First-principles data

According to B2GP-PLYP-D3(BJ)//ωB97X-D3(BJ), dissociative ionization of gaseous PtBr2(CO) into PtBr(CO) + Br⁺ + 2 e⁻ by electron impact (remark: not checked against measurements; includes a large, rough spin-orbit shift) has a thermodynamic threshold energy at 0 K of 13.91 eV.
At the ωB97X-D3(BJ) level, gaseous GaMe2(CF3)⁺ (doublet, cation of: dimethyl(trifluoromethyl)gallium) shows a zero-point energy E_ZP of 2.340 eV.
According to CCSD(T)-corrected RPA+rSE//r2SCAN+rVV10, trimethylaluminum on Si(100)(2×1) with each dimer atom capped by one Cl (coverage 0.85 per nm², intact) (remark: not checked against measurements; counts from the monomer, though the vapour can be largely dimers; at best metastable, as a reacted form is lower in r2SCAN+rVV10) has an adsorption energy, negative when adsorption is favourable of -0.36 eV.
At the r2SCAN-D4/SMD//B3LYP-D4 level, the aqueous cleavage of the Si-O bond of Si(OH)3-OSiH3 (a cluster model of SiO2) by H3PO4 (3 further explicit waters, etchant at 1 mol/L, associative path) (remark: this method missed its lab check) shows a Gibbs free energy of the reactant complex relative to the separated reactants at 25 °C of 13.8 kJ mol⁻¹, a ΔG of TS1 for Si-O bond formation at 25 °C with respect to the separate reactants of 42.7 kJ mol⁻¹, a free energy of intermediate 1 (adduct) at 25 °C with respect to the separated reactants of 36.9 kJ mol⁻¹, a relative Gibbs energy of the adduct INT2 (25 °C, separated reactants as zero) of 65.6 kJ mol⁻¹ and a Gibbs free energy of the product complex relative to the separated reactants at 25 °C of 22.9 kJ mol⁻¹.
At the r2SCAN level, SnO2 (P42/mnm) with Ti on 4.17% of the Sn sites (1.1×10²¹ cm⁻³) (periodic array of neutral dopants, at the undoped r2SCAN lattice, no spin-orbit coupling) (remark: not checked against measurements) shows an impurity scattering potential for electrons (rms matrix element times cell volume) at q = 0.65 Å⁻¹ and 1.50 eV from the conduction band edge of 84 eV Å³.
According to collision-limit rate theory on PW6B95-D3(BJ)//ωB97X-D3(BJ), the gas-phase protolysis Co(tmeda)Cl2 + CH3OH → Co(tmeda)(CH3O)Cl + HCl (tmeda: tetramethylethylenediamine) (remark: the same calculation in ωB97M-V missed its lab check on rates; no saddle was found, and the real rate may be far lower) has a log10 of the upper-bound bimolecular rate constant in cm³/(molecule·s) at 100 °C (high-pressure limit) of -23.4, a log10 of the upper-bound bimolecular rate constant in cm³/(molecule·s) at 200 °C (high-pressure limit) of -20.5, a log10 of the upper-bound bimolecular rate constant in cm³/(molecule·s) at 300 °C (high-pressure limit) of -18.7 and a log10 of the upper-bound bimolecular rate constant in cm³/(molecule·s) at 400 °C (high-pressure limit) of -17.3.
According to r2SCAN, Cl on O's site in amorphous Ga2O3 (charge +1, as a chloride ion, with Cl bonded to Ga at 2.19 Å, Ga at 2.53 Å, Ga at 2.55 Å) (remark: a learned potential made the glass) has a largest harmonic vibrational wavenumber with only the defect atoms free to move of 341 cm^-1 and a net atomic charge of that Cl from Bader analysis of -0.62 e.
According to PBE0-D3(BJ)/SMD//B3LYP-D4, Si(OSiH3)2(CH3)–OSiH3 + NH2O⁻(aq) (Si–O cleavage, low-k SiCOH cluster model) (3 further explicit waters, etchant at 1 mol/L, associative path) (remark: this method missed its lab check) has a Gibbs free energy of the reactant complex relative to the separated reactants at 25 °C of 37.8 kJ mol⁻¹, a ΔG of TS1 for Si-O bond formation at 25 °C with respect to the separate reactants of 47.1 kJ mol⁻¹, a Gibbs free energy of the intermediate (adduct) relative to the separated reactants at 25 °C of 16.2 kJ mol⁻¹, a ΔG‡(TS2) with respect to the separated reactants for Si–O bond scission at 25 °C of 57.4 kJ mol⁻¹ and a Gibbs free energy of the product complex relative to the separated reactants at 25 °C of 14.8 kJ mol⁻¹.
According to rev-vdW-DF2, N substituting for one Si atom in the outermost atomic layer of Si-terminated PtSi(011) (axes b < a < c, N relaxes off the site) (remark: this method missed its lab check on pure metals; reference state: a whole plane shifted sideways, so it may depend on the slab's size) has an E_segr from a like site at 5.1 Å depth to this site (negative if exothermic) of -0.49 eV.
At the r2SCAN-D4/SMD//B3LYP-D4 with no outer waters and a literature proton hydration energy level, the aqueous half-reaction [Ir(OH)6]²⁻ + e⁻ ⇌ [Ir(OH)6]³⁻ (remark: the same calculation in ωB97M-V/SMD missed its lab check; the method's mean absolute error on like measurements is 0.26 V) shows a standard potential E° vs. SHE of -1.38 V.
At the r2SCAN level, an O atom (bonded to 1 Ga and 2 Zn; 3.97 Å from the defect) at an O vacancy holding one H (charge +1; as H on metal; the missing O was bonded to 1 In and 3 Zn; nearest metals Zn at 1.7 Å, Zn at 1.9 Å, In at 2.2 Å, Zn at 2.5 Å and Ga at 3.6 Å) in amorphous In-Ga-Zn-O (In:Ga:Zn = 1:1:4) (remark: such values missed their lab check; a learned potential made the glass) shows a C_Q (e²qQ/h) of ¹⁷O of 5.32 MHz and an EFG asymmetry parameter η of 0.28.
At the PBEsol on HSE06 geometries level, F on O's site next to interstitial H in monoclinic HfO2 (P21/c) (charge -1, spin 1/2, on the O site with 3 Hf at a mean 2.08 Å, about C1 symmetry, nucleus: Hf with 7 O at 2.07 to 2.30 Å, 3.25 Å from the atom with the most spin) (remark: hardly checked against measurements for such a metal; this charge is never the stable one; the orbital term is left out, and may be large; the isotropic part lacks core polarization) shows a ¹⁷⁷Hf isotropic hyperfine parameter a_iso of -2.24 MHz and a ¹⁷⁷Hf dipolar HFC A_dip (A∥ = A_iso + 2A_dip) of 5.37 MHz.
According to r2SCAN, a peroxide defect formed by hole self-trapping (charge state +2) in a-InGaZnO4 (cooling rate 270 K/ps) (on atoms within a few Å of an O site at the top of the valence band, originally bonded to Ga at 1.86 Å, Zn at 1.93 Å, In at 2.09 Å, Fermi level at the conduction band minimum, against the perfect film) (remark: a learned potential made the glass; not checked against measurements, and a related check on crystals missed; one site in one model; the holes would rather be in the valence band) has a defect formation energy, q = +2 of 3.17 eV.
At the ωB97M-V//ωB97X-D3(BJ) level, gaseous Nb(NEt2) (name: (diethylamido)niobium) (remark: the triplet is spin-contaminated, so the true gap may differ much) shows an E(triplet) − E(quintet) of 0.40 eV.
According to rev-vdW-DF2, Ru(C2H5)* on Ru(0001) has a Bader net charge Q_ads of 0.08 e, a change in work function due to adsorption of one adsorbate per 1.02 nm² of -0.85 eV and a maximum harmonic vibrational wavenumber of the adsorbate of 3076 cm^-1.
At the optB88-vdW//rev-vdW-DF2 level, Br transfer from adsorbed MoOBr3 to the Mo/Si-terminated tetragonal MoSi2(110) surface to give MoOBr2* and Br* (remark: the same calculation in rev-vdW-DF2 missed its lab check) shows an activation energy from the adsorbed reactant of 0.23 eV.
At the PBE0-D3(BJ)//ωB97X-D3(BJ) level, gaseous Mo(PF3) (name: (trifluorophosphine)molybdenum) (remark: not checked against measurements; a ground state's spin is unsure) shows a first vertical ionization energy of 6.84 eV, an adiabatic ionisation energy of 6.21 eV, an E(neutral) − E(anion) with both at the neutral equilibrium geometry of 0.78 eV, an electron affinity E(optimized neutral) − E(optimized anion) of 0.86 eV and a vertical photodetachment energy of the anion of 0.95 eV.
According to r2SCAN-D4//rev-vdW-DF2, solid W(C3H5N)(MeCN)Cl4 (C3H5N has SMILES C=CC[N-2]) (molecular crystal, space group P21, 2 formula units per primitive cell, an ordered model of a disordered crystal) (remark: the same calculation in rev-vdW-DF2 missed its lab check on differences between like compounds; a free molecule has an imaginary mode) has a sublimation energy excluding zero-point and thermal contributions of 131.4 kJ mol⁻¹, a solid-to-gas enthalpy change at 298 K of 127.2 kJ mol⁻¹ and a ΔE_disp (D4 part of the static sublimation energy) of 60.8 kJ mol⁻¹.
According to harmonic transition-state theory on optB88-vdW//rev-vdW-DF2, the reaction Si3H8* → SiH3SiH2SiH2* + H* on Si-terminated IrSi(011) (axes b < a < c) (remark: the same calculation in rev-vdW-DF2 missed its lab check on barriers; an adsorbate has partly split; it probably has a faster way to split; no saddle was found on the path) has a lg(k_rev/s⁻¹) at 300 °C, site-normalised, unit coverages of -1.0.
At the B3LYP-D4/C-PCM level, the third intermediate in the aqueous cleavage of the Ge-O bond of Ge(OH)2F-OSiH3 (a cluster model of SiGe's oxide) by HF2⁻ (3 further explicit waters, etchant at 1 mol/L, associative path; at this point: adduct) shows an internuclear distance of the scissile Ge–O bond to the leaving group of 2.061 angstrom.
According to transition-state theory on r2SCAN+rVV10, one HCl molecule in organosilicate glass (SiCOH) with CH3/Si = 2/3 (Si27C18O45H54 model) (remark: not checked against measurements; the glass is a bond-switching model; uncertain by an order of magnitude or more; a real film may be far more permeable; in some cells one of the path's saddles is unconfirmed, so the barrier may be too low, or a lower path may be missing, or the top is approximate, as no saddle converged, or what the saddle joins is unconfirmed) has a log10 permeability in mol/(m s Pa) at 200 °C (dilute-gas limit, median of 5 cells) of -15.3 and a log10 permeability in mol/(m s Pa) at 400 °C (dilute-gas limit, median of 5 cells) of -15.0.
At the optB88-vdW//rev-vdW-DF2 level, CH3CHO* on Co(0001) (remark: the same calculation in rev-vdW-DF2 missed its lab check on binding energies) shows a harmonic-oscillator adsorption free energy at 10 Pa, 200 °C of 0.37 eV, a harmonic-oscillator adsorption free energy at 10 Pa, 300 °C of 0.64 eV and a harmonic-oscillator adsorption free energy at 10 Pa, 400 °C of 0.90 eV.
At the LDA on PBEsol geometries level, randomly placed Ti atoms on Ta sites in Ta2N (tantalum heminitride) (P-3m1, #164) (3.0 per 100 lattice sites, or 5% of the Ta sites) shows a DOS at E_F of 0.38 states/(eV atom).
According to PBEsol on HSE06 geometries, Sn on Al's site in α-Al2O3 (R-3c) (charge 0, spin 1/2, about C3 symmetry, nucleus: Al with 6 O at 1.82 to 1.99 Å, 3.19 Å from the atom with the most spin, mean of 3 alike) (remark: this charge is never the stable one; the isotropic part lacks core polarization) has an isotropic hyperfine parameter a for ²⁷Al of -1.43 MHz and a ²⁷Al dipolar hyperfine coupling b (A_∥ = a_iso + 2b) of 0.43 MHz.
At the ωB97X-D3(BJ) level, gaseous AlH2(OEt) (name: ethoxodihydridoaluminium) shows a zero-point energy E_ZP of 2.298 eV.
At the r2SCAN level, an In atom (bonded to 5 O; 3.09 Å from the defect) at interstitial H (charge -1; as a hydroxyl; nearest metals In at 2.6 Å, Ga at 2.7 Å, In at 2.7 Å, In at 3.1 Å and Zn at 3.2 Å) in amorphous In-Ga-Zn oxide (In:Ga:Zn = 10:1:1) (remark: not checked against measurements; a learned potential made the glass; metals trap two of the electrons, and in HSE06 such forms are almost never as stable as charge +1; includes a lasting rearrangement of the glass; without the cell's charged background, about 0.2 eV higher per unit of positive charge; with the core hole its sign may differ) shows an initial-state contribution to the In 1s binding energy shift from the average over In atoms in the defect-free film of -0.25 eV and an In 1s binding energy shift in the initial-state approximation, relative to the same atom without the defect of -0.03 eV.
At the r2SCAN on r2SCAN+rVV10 geometries level, a surface Mo atom (bonded to 10 Mo, and to In of the adsorbate; 0.1 Å below the adsorbate-free surface's top heavy atom; one of 2 alike) beside the adsorbed product of the step InMe3 → InMe2* + Me* on pristine Mo(110) (coverage 0.89 per nm²) (remark: the product may have lower forms) shows a Mo Bader charge (ground state) of -0.10 e, a Mo Bader charge (core-hole state, incl. hole charge) of -0.56 e and a CLS_max − CLS_min for Mo 3d5/2 over like atoms (initial state) of 0.27 eV.
According to r2SCAN, a P interstitial in CoSi2 (cobalt disilicide) (Fm-3m, #225) (remark: not checked against measurements; a host atom left its site as it relaxed) has a formation energy relative to the most stable P site in the extreme Co-rich limit, where a native defect has zero formation energy of 1.41 eV, a formation energy relative to the most stable P site in the extreme Si-rich limit, where a native defect has zero formation energy of 1.33 eV and a relative formation energy of P (most stable site = 0) at chemical potentials midway between the two limits of 1.18 eV.
At the transition-state theory on rev-vdW-DF2//r2SCAN+rVV10 level, the reaction O-H* + Hf(NO3)4 → O-Hf(NO3)3* + HNO3 on hydroxylated m-ZrO2(-111) slab carrying 4.5 bridging OH per nm² (1.33 nm² cell, gas at 10 Pa) (remark: this method missed its lab check on sticking probabilities; a higher saddle may lie on the way; a lower path may exist; includes a rearrangement of the surface; the adsorbed molecule has a nearly broken bond; the saddle may be that of another motion) shows a log10(r_net / s⁻¹) per site at 150 °C, competing reactions neglected of -8.1, a log10(r_net / s⁻¹) per site at 250 °C, competing reactions neglected of -3.0, a log10(r_net / s⁻¹) per site at 350 °C, competing reactions neglected of 0.2 and a log10(r_net / s⁻¹) per site at 450 °C, competing reactions neglected of 2.1.
At the r2SCAN+rVV10//rev-vdW-DF2 level, solid Hf(C9H13)(C5H5)Cl2 (C9H13 has SMILES CCCCc1ccc[cH-]1) (molecular crystal, space group Pna21, 4 formula units per primitive cell, hypothetical packing copied from the Zr analogue) (remark: the same calculation in rev-vdW-DF2 missed its lab check on differences between like compounds) shows a sublimation energy excluding zero-point and thermal contributions of 131.7 kJ mol⁻¹ and an estimated sublimation enthalpy ΔH_sub at 298 K (static ΔE_sub − 2RT) of 126.8 kJ mol⁻¹.
According to HSE06-D3(BJ)//r2SCAN+rVV10, the reaction Ru(tmm)(CO)3 → Ru(tmm)(CO)2* + CO (Ru(tmm)(CO)3 = tricarbonyl(trimethylenemethane)ruthenium) at a full inhibitor layer of pivalic acid (bound by tBuCOOH + OH* → C5H9O2* + H2O; 2.8 per nm²) on amorphous SiO2 with 4.1 OH per nm² (1.45 nm² cell) (remark: not checked against measurements; one patch of a glass that a learned potential made; the slab has a lower form) has an energy of the transition state with respect to the separated reactants of 2.08 eV, an activation barrier relative to the adsorbed state of 2.72 eV, an increase in TS energy caused by the inhibitor, relative to the uninhibited surface, each at its best site of 1.14 eV, a reaction energy with the products still adsorbed, referenced to the separated reactants of 1.80 eV and an energy of the separated products relative to the separated reactants of 1.71 eV.
According to rev-vdW-DF2, Al(CH2CHCH2)(ads) → Al(ads) + CH2CHCH2(ads) on NiAl(110) with mixed Al/Ni termination (remark: this method puts whole depositions too far uphill) has a reaction energy with each species adsorbed separately of 0.75 eV.